scalar-relativistic ωB97M-V run on an isolated pair of neutral Br and Re atoms, lowest electronic state found, relative to the separate atoms (remark: not checked against measurements; lacks spin-orbit coupling, which matters here) finished: interaction energy (1.8 Å apart) = 3.116 eV, interaction energy (2 Å apart) = -0.939 eV, interaction energy (2.2 Å apart) = -2.303 eV
DFT-HSE06 run on Al2O3/GaN(0001) stack, O atom (bonded to 3 Al at 1.77 to 1.84 Å; 1.1 Å into the amorphous Al2O3 from the interface at the N face (000-1) of GaN) in a stack (remark: one small model of the interface; the glass has partly ordered) finished: intrinsic-atomic-orbital (IAO) charge of O (ground state) = -0.88 e
transition-state theory on r²SCAN+rVV10 run on clean Si(001)-(2×1) surface, reaction C (adatom) + Si (top layer) → C (top layer) + Si (adatom) (an adatom's exchange into the top layer), surface supercell of 2.36 nm² (remark: not checked against measurements) finished: log10 of the rate constant of crossing the barrier in s⁻¹ (400 °C) = 5.5, log10 of the rate constant of crossing the barrier in s⁻¹ (600 °C) = 7.3, log10 of the rate constant of crossing the barrier in s⁻¹ (800 °C) = 8.3, log10 of the rate constant of crossing the barrier in s⁻¹ (1000 °C) = 9.1
TASK on r²SCAN geometries run on 3C-SiC (F-43m) with N on 1.56% of the C sites (7.6×10²⁰ cm⁻³), periodic array of neutral dopants, at the undoped r2SCAN lattice, no spin-orbit coupling (remark: not checked against measurements) finished: Fermi level above the conduction band edge = 0.442 eV
optB88-vdW//rev-vdW-DF2 run on NCCN(ads) → 2 CN(ads) on Rh(211) (remark: the same calculation in rev-vdW-DF2 missed its lab check) finished: activation barrier from the adsorbed reactant = 0.26 eV
DFT-r2SCAN run on hexagonal Cd in P6_3/mmc, No. 194, extrinsic SF on (0001) (remark: not checked against measurements) finished: fault energy = 92.3 mJ/m², fault energy before relaxation = 91.8 mJ/m²
transition-state theory on optB88-vdW//r²SCAN+rVV10 run on a-Al2O3 (7.2 OH/nm²), reaction [C5H7O2]* + WCl5 → Cl* + [C5H7O2]WCl4 at a full inhibitor layer of acetylacetone (enol) (bound by Hacac + OH* → C5H7O2* + H2O; 3.6 per nm²), 1.11 nm² surface unit cell, gas-phase pressure of 10 Pa (remark: not checked against measurements; from a constrained structure, not a true saddle; one patch of a glass that a learned potential made; the slab has a lower form; the true top may be higher; with estimated vibrations) finished: log10 of the net rate per site in s⁻¹, ignoring competing reactions (250 °C) = -22.9, log10 of the net rate per site in s⁻¹, ignoring competing reactions (400 °C) = -18.0, log10 of the net rate per site in s⁻¹, ignoring competing reactions (550 °C) = -14.8
LAK on r²SCAN geometries run on amorphous Ga2O3, Ga atom (bonded to 4 O; 3.52 Å from the defect) at an O vacancy holding one H (charge +1; as H on metal; the missing O was bonded to 3 Ga; nearest metals Ga at 1.7 Å, Ga at 1.9 Å, Ga at 2.5 Å, Ga at 3.1 Å and Ga at 3.5 Å) (remark: such values missed their lab check; a learned potential made the glass) finished: quadrupole coupling C_Q of ⁷¹Ga = 34.8 MHz
LAK on r²SCAN geometries run on amorphous phase of In-Ga-Zn-O with 5:1:3 cation stoichiometry, O atom (bonded to 2 In and 2 Zn; 3.21 Å from the defect) at an O vacancy holding two H (charge 0; as two H on metals; the missing O was bonded to 3 In and 1 Zn; nearest metals In at 1.9 Å, In at 2.5 Å, In at 2.5 Å, Zn at 2.6 Å and In at 3.6 Å) (remark: such values missed their lab check; a learned potential made the glass) finished: quadrupole coupling C_Q of ¹⁷O = 1.60 MHz
r²SCAN+rVV10 run on bare TiN(100) surface, trimethylgallium adsorbed, supercell area of 1.16 nm² finished: change in the cell's dipole moment on adsorption (positive if its positive end points outward) = -0.14 e Å, change in work function on adsorption = 0.19 eV, zero-point correction to the adsorption energy = 0.06 eV, harmonic entropy of adsorption (250 °C, 1 bar) = -206 J/(mol K)
one-shot HSE06 on r²SCAN+rVV10 orbitals and geometries run on freestanding Hf0.5Zr0.5O2 membrane with (111) faces and 5 cation layers, derived from the polar oIII polymorph (Pca2_1), P along c, Hf and Zr ordered on alternate planes, adsorption of 1 × (Cl⁻ on the positive side, H⁺ on the negative side) per 45 Å² (remark: not checked against measurements; sensitive to the arrangement of H) finished: change in ionisation energy from the bare film (from the bulk band edge, mean of both faces) = -0.16 eV
DFT-r2SCAN run on Ir in Fm-3m, in shear on (111) along [-1-12], other stresses relaxed finished: distance between the Ir-Ir neighbours that the load stretches most (at 0% shear strain) = 2.718 Å, distance between the Ir-Ir neighbours that the load stretches most (at 1.4% shear strain) = 2.727 Å, distance between the Ir-Ir neighbours that the load stretches most (at 3.5% shear strain) = 2.742 Å, distance between the Ir-Ir neighbours that the load stretches most (at 7% shear strain) = 2.772 Å, distance between the Ir-Ir neighbours that the load stretches most (at 10.5% shear strain) = 2.808 Å, distance between the Ir-Ir neighbours that the load stretches most (at 14% shear strain) = 2.849 Å
DFT-r2SCAN run on amorphous phase of In-Ga-Zn-O with 1:2:1 cation stoichiometry, O vacancy holding one H (charge 0; as H on metal; the missing O was bonded to 1 In, 1 Ga and 1 Zn; nearest metals In at 2.0 Å, Zn at 2.1 Å, Ga at 2.5 Å, Ga at 3.2 Å and Zn at 3.5 Å) (remark: not checked against measurements; a learned potential made the glass; this form is never the stable one in HSE06) finished: standard deviation of the whole ESR pattern from In, Ga and H hyperfine splittings = 140.9 mT, standard deviation of the whole ESR pattern from In, Ga and H hyperfine splittings (without the nucleus that adds most) = 53.6 mT, participation ratio of the spin (as a share of a cell of about 170 atoms) = 0.045
DFT-HSE06 run on interstitial H in amorphous In-Zn-O with an In/Zn atomic ratio of 1/1, S7 (162-atom structural model) (remark: a learned potential made the glass; not checked against measurements; the RPA puts such levels lower in energy) finished: transition level below conduction band (+1/-1, between each charge's most stable site, counting only the hydride at -1) = -1.15 eV, transition level below conduction band (+1/-1, between each charge's most stable site) = -0.95 eV
transition-state theory with Eckart tunneling on CCSD(T)//ωB97X-D3(BJ) run on homogeneous gas-phase protolytic reaction between SiCl4 and H2O2 producing SiCl3OOH and HCl (remark: the same calculation in ωB97M-V missed its lab check on rates) finished: log10 of the rate constant in cm³ molecule⁻¹ s⁻¹ (100 °C, high-pressure limit) = -29.2, log10 of the rate constant in cm³ molecule⁻¹ s⁻¹ (200 °C, high-pressure limit) = -25.9, log10 of the rate constant in cm³ molecule⁻¹ s⁻¹ (300 °C, high-pressure limit) = -23.7, log10 of the rate constant in cm³ molecule⁻¹ s⁻¹ (400 °C, high-pressure limit) = -22.2
G0W0 from r²SCAN + r²SCAN relaxation energies run on wurtzite GaN in P63mc, Re on Ga's site (remark: spin-orbit coupling matters here, and is left out; less sure for a partly filled d or f shell; the host's gap may be too narrow; a doubtful quasiparticle; not converged with the cell's size; not checked against measurements) finished: transition level above valence band (+1/0) = 3.13 eV
HSE06 on r²SCAN geometries run on reduced-density amorphous InGaZnO4 (ρ = 4.75 g cm⁻³), In atom (bonded to 5 O; 3.38 Å from the defect) at an O vacancy (charge 0; the missing O was bonded to 2 In and 1 Ga; nearest metals In at 1.5 Å, Ga at 1.9 Å, Zn at 3.0 Å, In at 3.1 Å and Ga at 3.4 Å) (remark: such values missed their lab check, which had only other elements; a learned potential made the glass; includes a lasting rearrangement of the glass) finished: quadrupole coupling C_Q of ¹¹⁵In = -98 MHz
r²SCAN-D4//ωB97X-D3(BJ) run on Lu + Cl dissociation channel of the isolated LuCl molecule (remark: not checked against measurements; includes a large, rough spin-orbit shift; an atom's spin-orbit lowering may be too small) finished: bond dissociation energy at 0 K = 5.49 eV
r²SCAN+rVV10 run on H-capped Si(110) with H bonded 1:1 to the top-layer Si atoms, O atom (in C5H9O2; bonded to C, and to Si of the surface; accepting an H bond from O) of reacted acetylacetone (enol) (turned into C5H9O2 (with H from the slab, on Si)), surface concentration Γ = 0.80 nm⁻² (remark: other products may be lower) finished: bond length O-C = 1.46 Å, bond length O-Si (to the surface) = 1.67 Å, hydrogen-bond length from H to its acceptor (accepted from O) = 2.02 Å, height above the adsorbate-free surface's top heavy atom = 1.3 Å
r²SCAN+rVV10 run on wurtzite AlN alloyed with Sc at 8.33% of the cation sites, (0001) layer biaxially strained by 0%, one Al44Sc4N48 quasirandom cell, no configurational averaging finished: density = 3.310 g/cm³, effective polar phonon frequency (perpendicular to c) = 661 cm-1, effective polar phonon frequency (along c) = 588 cm-1
transition-state theory on HSE06-D3(BJ)//r²SCAN+rVV10 run on a-SiO2 (4.1 OH/nm²), bis(ethylcyclopentadienyl)ruthenium adsorbed on a full inhibitor layer of acetylacetone (enol) (bound by Hacac → C5H7O2* + H*; 0.7 per nm²), 1.45 nm² surface unit cell, gas-phase pressure of 10 Pa (remark: not checked against measurements; one patch of a glass that a learned potential made; the slab has a lower form; with estimated vibrations) finished: log10 of the equilibrium fractional coverage by the intact molecule, ignoring reactions (250 °C) = -4.2
rev-vdW-DF2 run on CC(O)CHC(CF3)O adsorbed on Ru(0001) (remark: this method missed its lab check) finished: formation energy (against CH4(g), H2O(g), HF(g) and H2(g)) = 7.09 eV
PBEsol at r²SCAN's lattice run on zinc-blende GaAs in F-43m, interstitial H next to interstitial H, charge 0, Cs but nearly D2d symmetry, local vibrational mode: the 2nd highest of 4, mainly a rattling of the whole H2 molecule finished: harmonic wavenumber (64-site cell, one k-point) = 689 cm-1
PBE0-D3(BJ)//ωB97X-D3(BJ) run on gas-phase dissociative ionization e⁻ + SiCl3(acac) → SiCl2(acac)⁺ + Cl + 2 e⁻, acac: acetylacetonato (remark: not checked against measurements) finished: thermochemical threshold energy at 0 K = 8.91 eV